Computed values

According to GGA-PBEsol, CaCu2O3 (space group Pmmn, No. 59) has a D(E) averaged from about 0.4 eV below to about 0.4 eV above EF of 0.282 states/eV per atom.
According to PBEsol+D3(BJ), Ca6MgCd3In2 (space group I4mm, No. 107) has a D(E) averaged from about 0.4 eV below to about 0.4 eV above EF of 0.619 states/eV per atom.
At the LDA level, Ta4Au (space group I4/m, No. 87) shows a D(E) averaged from about 0.4 eV below to about 0.4 eV above EF of 0.884 states/eV per atom.
At the AM05+U level, CaNi2P2 (space group I4/mmm, No. 139) shows a D(E) averaged from about 0.4 eV below to about 0.4 eV above EF of 0.495 states/eV per atom.
At the TASK level, HgSnBiAs (space group I212121) shows a D(E) averaged from about 0.4 eV below to about 0.4 eV above EF of 0.123 states/eV per atom.
According to HSE, Ba2SrMgAg2 (space group I4/mmm, No. 139) has a D(E) averaged from about 0.4 eV below to about 0.4 eV above EF of 0.766 states/eV per atom and an excess enthalpy over a mechanical mixture of P4/mmm Ba3MgAg2 and P4/mmm Sr3MgAg2 of -2.394 meV/atom.
At the LDA level, Y3BiO (space group Pm-3m, No. 221) shows a D(E) averaged from about 0.4 eV below to about 0.4 eV above EF of 0.899 states/eV per atom.
At the r²SCAN+SOC level, Nb6Pt3CuNi2 (space group C2/m, No. 12) (at 20 GPa) shows a D(E) averaged from about 0.4 eV below to about 0.4 eV above EF of 0.573 states/eV per atom.
According to LDA, TaSe2 (space group P-6m2, No. 187) (-3% biaxial strain in the (0001) plane) has a D(E) averaged from about 0.4 eV below to about 0.4 eV above EF of 0.663 states/eV per atom.
According to HISS, LaSc2InN (space group P4/mmm) has a D(E) averaged from about 0.4 eV below to about 0.4 eV above EF of 0.499 states/eV per atom and a highest zone-center phonon frequency of the computed cell of 446.8 1/cm.
At the HSE12s+SOC level, TiW4 (space group P-1, No. 2) shows a D(E) averaged from about 0.4 eV below to about 0.4 eV above EF of 0.506 states/eV per atom.
According to r²SCAN, Cd2Y6Ga3Si (space group I4mm, No. 107) has a D(E) averaged from about 0.4 eV below to about 0.4 eV above EF of 0.536 states/eV per atom.
At the r²SCAN+rVV10 level, Sc4AsP2Bi (space group P2/m, No. 10) shows a D(E) averaged from about 0.4 eV below to about 0.4 eV above EF of 0.179 states/eV per atom.
At the r²SCAN level, Pb3Si5Ge8 (space group R3m, No. 160) (on the lattice of Sn3Si5Ge8) shows a D(E) averaged from about 0.4 eV below to about 0.4 eV above EF of 0.127 states/eV per atom.
According to r²SCAN+rVV10, Ti3VNiZn (space group Imm2, No. 44) has a D(E) averaged from about 0.4 eV below to about 0.4 eV above EF of 0.907 states/eV per atom.
According to GGA-PBEsol, Zr4Pd4LiAg3 (space group Imm2, No. 44) has a D(E) averaged from about 0.4 eV below to about 0.4 eV above EF of 0.521 states/eV per atom and a highest zone-center phonon frequency of the computed cell of 455.8 1/cm.
At the HSE level, HfTaPt4 (space group Cmmm, No. 65) shows a D(E) averaged from about 0.4 eV below to about 0.4 eV above EF of 0.268 states/eV per atom and a highest zone-center phonon frequency of the computed cell of 177.3 1/cm.
According to vdW-DF-cx, IrSi2 (space group Pnnm, No. 58) has a D(E) averaged from about 0.4 eV below to about 0.4 eV above EF of 0.339 states/eV per atom.
According to r²SCAN, ZrTa2C (space group C2/m, No. 12) has a D(E) averaged from about 0.4 eV below to about 0.4 eV above EF of 0.506 states/eV per atom.
According to GGA-PBEsol, HfNb4 (space group Fmmm) has a D(E) averaged from about 0.4 eV below to about 0.4 eV above EF of 1.381 states/eV per atom and a highest zone-center phonon frequency of the computed cell of 220.4 1/cm.
According to rVV10, Ti3PtSe8 (space group P-3m1, No. 164) (on the lattice of Hf3PtSe8) has a D(E) averaged from about 0.4 eV below to about 0.4 eV above EF of 0.528 states/eV per atom.
At the r²SCAN level, La2W4SiGe3C2 (space group I4mm, No. 107) (-1.6% uniaxial strain along [110]) shows a D(E) averaged from about 0.4 eV below to about 0.4 eV above EF of 0.407 states/eV per atom, a strain energy of 5.375 meV/atom and a uniaxial stress (tension positive) of -6.335 GPa.
At the WC level, Ru4Al3Sn (space group Im-3m) shows a D(E) averaged from about 0.4 eV below to about 0.4 eV above EF of 0.693 states/eV per atom.
According to OFR2, Pd3AgAuSn (space group Pm) has a D(E) averaged from about 0.4 eV below to about 0.4 eV above EF of 0.309 states/eV per atom.